Computed values

Calculations on the recoil ejection of SiH from the surface of Si(100)-(2×1), with one NH2 and one H on each dimer, and every NH2 on the same side of the row (kick along the outward normal to the group SiH as a whole, which has 3 Si-Si bonds to the surface and whose Si lies 2.28 Å below the highest atom, 1.18 nm² cell at 0 K, one trajectory after a recoil of 9.659 eV) with r2SCAN molecular dynamics yield a net spin moment inside the atomic spheres of the SiH at 80.19 fs of 0.13 μB, a net spin moment inside the atomic spheres of the SiH at 102.65 fs of 0.20 μB and a net spin moment inside the atomic spheres of the SiH at 131.22 fs of 0.26 μB.
Calculations on a zinc interstitial (Zn_i) in C-type yttrium oxide with r2SCAN with HSE06 band edges (remark: a lower state may be missing; the host's gap may be too narrow) yield a transition level ε(+2/0) measured from the VBM of 4.21 eV and a transition level ε(+2/0) measured down from the CBM of 1.45 eV.
With PBEsol on r2SCAN+rVV10 geometries, we obtain for a freestanding MgO thin film with (110) surfaces and 3 cation layers derived from the Fm-3m rocksalt structure (bare) (remark: not checked against measurements) a surface energy σ (mean of both faces) of 2.5 J m-2, an energy relative to the bulk rock salt (Fm-3m) phase of 1279.6 meV per cation and a vacuum-level difference ΔE_vac between the two sides (absolute value) of 0.00 eV.
With r2SCAN+rVV10, we obtain for a short-circuited capacitor of tetragonal P4mm PbTiO3(001) with VN(001) electrodes (17 cation planes thick, ending in PbO, rock-salt VN strained to fit the film, abrupt single-domain model) (remark: not checked against measurements) a lowest eigenvalue of the in-plane strain tensor of the electrode matched to the film (tension positive) of -5.3 % and an electrode ε_1 (higher principal value, matched to film, tensile +) of -5.3 %.
With hybrid DFT (HSE06), we obtain for interstitial H near the interfaces of Hf0.5Zr0.5O2 on an interfacial SiO2 layer on Si(001) (1.0 Å into the Si from interface 1, the upper (001) face of Si against SiO2, bonded to 2 Si at charge +1, bonded to 1 Si at charge -1) (remark: one site in one model; this method missed its lab check) a 29Si isotropic hyperfine interaction at the main spin-bearing atom, charge state 0 of -101.5 MHz.
Calculations on the band of the antisymmetric N-H stretch of weakly hydrogen-bonded NH2 bonded to Ga (the higher in wavenumber of 2 such; 3 modes per cell) on GaN(0001), with NH2 on three in four of the top Ga atoms and NH3 on the rest (1.0 nm² cell) with rev-vdW-DF2 (remark: not checked against measurements; the slab has an unscreened polarization field) yield an out-of-plane IR intensity per cell of 0.3 km/mol.
Calculations on an O atom (bonded to 3 In and 1 Zn at 2.05 to 2.26 Å) in a-InGaZnO (In:Ga:Zn = 4:2:3) (defect-free, quenched sample 1) with HSE06 on r2SCAN geometries (remark: such values missed their lab check; a learned potential made the glass) yield a ¹⁷O quadrupolar coupling constant C_Q of -2.56 MHz.
Calculations on the magnesium-vacancy pair (MgAl–VO) in α-alumina [R-3c, no. 167] (charge 0, spin 1/2, about C1 symmetry, nucleus: Al with 5 O at 1.79 to 1.98 Å, 3.72 Å from the atom with the most spin) with PBEsol on HSE06 geometries yield an e²qQ/h of ²⁷Al of 5.43 MHz and a spin density integrated over the atom's Voronoi cell of 0.103 electrons.
Calculations on V_O with added N near the a-SiO2/a-InGaZnO4 interface (0.3 Å into the amorphous SiO2 from interface 1) with hybrid DFT (HSE06) (remark: one site in one model; this method missed its lab check) yield a 17O isotropic hyperfine interaction at the main spin-bearing atom, charge state +2 of -44.9 MHz.
Calculations on the aqueous conversion of [In(NH2OH)(H2O)5]³⁺ (octahedral, singlet, ligand bound by 1 O on N, protonated at amine N) to [In(NH2OH)(H2O)6]³⁺ (capped octahedral, singlet, ligand bound by 1 O on N, protonated at amine N) (balanced by liquid water; ligand, in any protonation state: hydroxylamine) with LC-ωPBE-D3(BJ)/SMD//B3LYP-D4 with no outer waters (remark: not checked against measurements) yield a Gibbs energy change under standard-state conditions at 25 °C of 19.9 kJ/mol.
With PBEsol on HSE06 geometries, we obtain for arsenic-site chlorine (ClAs) in zinc-blende gallium arsenide [F-43m, no. 216] (charge +1, spin 1/2, about C3v symmetry, nucleus: As with 4 Ga at 2.44 to 2.45 Å, 10.19 Å from the atom with the most spin, mean of 3 alike) (remark: this charge is never the stable one) a C_Q(⁷⁵As) of -3.16 MHz and a spin density integrated over the atom's Voronoi cell of 0.004 electrons.
Calculations on the γ-line for a rigid shift of 1/2[1-10] on the (111) plane of ruthenium [Fm-3m, no. 225] with PBEsol on r2SCAN geometries (remark: not checked against measurements) yield an unstable stacking fault energy γ_usf with relaxation only normal to the slip plane of 1282 mJ/m².